Computed values

Calculations on Ho3AsS2 in Immm with r²SCAN yield an energy of formation of -2.14 eV/atom.

With r²SCAN, we obtain for SrMgZnSn2 in P4/nmm, #129 an energy of formation of -0.48 eV/atom.

With r²SCAN, we obtain for Ca4OF6 in P42/nmc, #137 an energy of formation of -4.03 eV/atom.

Calculations on tetragonal gamma-LiAlO2 with r²SCAN yield an energy of formation of -2.97 eV/atom. In experiments on LiAlO2 (P41212), the formation enthalpy is -1188.7 kJ/mol (γ, 298.15 K, solution calorimetry).

With r2SCAN+rVV10, we obtain for Si(SO4)2 in C2/c, #15 an energy of formation of -1.65 eV/atom.

With r²SCAN, we obtain for NaMgBO3 in Pmmn, #59 (no spin) an energy of formation of -2.57 eV/atom.

With GGA-PBEsol, we obtain for Nd2BiO2 in I4/mmm an energy of formation of -2.61 eV/atom.

With r²SCAN, we obtain for LiOsF6 in R-3, #148 an energy of formation of -2.37 eV/atom.

Calculations on Cu2ZnSiSe3S in Cm with r²SCAN yield an energy of formation of -0.53 eV/atom.

With r2SCAN+D4, we obtain for ZnAl2GeN4 in I-42m, #121 an energy of formation of -1.03 eV/atom.

With r²SCAN, we obtain for Zr2Co2Ga in Immm, #71 an energy of formation of -0.39 eV/atom.

Calculations on LaNiTeO6 in C2, #5 with r²SCAN yield an energy of formation of -1.94 eV/atom.

With HSE, we obtain for Tl2SnS3 in Cmcm, #63 an energy of formation of -0.44 eV/atom.

With r²SCAN, we obtain for Ti3TaAl2C2 in P3m1, #156 an energy of formation of -0.76 eV/atom.

With r²SCAN, we obtain for ErBe13 in Fm-3c, #226 an energy of formation of -0.20 eV/atom.

With r²SCAN, we obtain for AgZnGaTe3 in Cm, #8 an energy of formation of -0.40 eV/atom.

Calculations on C8N2F4 in C2 with r2SCAN+rVV10 yield an energy of formation of -0.31 eV/atom.

With HSE, we obtain for In2Te2Se in Cc, #9 an energy of formation of -0.50 eV/atom.

With r²SCAN, we obtain for GeSe in R3m, #160 an energy of formation of -0.17 eV/atom. In experiments on GeSe (Pnma), the formation enthalpy is -50.3 kJ/mol, or -0.26066 eV/atom (298.15 K).

Calculations on Ag2ZnIn2S5 in Cm, #8 with r2SCAN+rVV10 yield an energy of formation of -0.62 eV/atom.

With r2SCAN+rVV10, we obtain for PrRu2Ge2 in I4/mmm an energy of formation of -0.72 eV/atom.

With r²SCAN, we obtain for V2NiGa in F-43m an energy of formation of -0.14 eV/atom.

Calculations on La2Ga2Ge3 in C2/m, #12 with r²SCAN yield an energy of formation of -0.67 eV/atom.

With r²SCAN, we obtain for Ta2Nb5Mo4 in C2/m, #12 an energy of formation of -0.13 eV/atom.